{"compound": "an O vacancy near the interface of SiO2 on relaxed Si0.5Ge0.5(001)", "system": "3.1 Å into the amorphous SiO2 from interface 1, at a site bonded to 2 Si", "method": "HSE", "remark": "one site in one model; one charge is only metastable; not converged with the cell's size; this method missed its lab check", "+2/+1 CTL relative to the Si₀.₅Ge₀.₅ VBM [eV]": -0.62, "trap depth below the Si₀.₅Ge₀.₅ conduction band edge, +2/+1 transition [eV]": 1.55, "Fermi level above the amorphous SiO₂ VBM at which charge states +2 and +1 have equal formation energy [eV]": 3.64, "separation between the amorphous SiO₂ conduction-band edge and the +2/+1 trap level, EC − Et [eV]": 3.83, "+2/0 CTL relative to the Si₀.₅Ge₀.₅ VBM [eV]": -1.62, "trap depth below the Si₀.₅Ge₀.₅ conduction band edge, +2/0 transition [eV]": 2.54}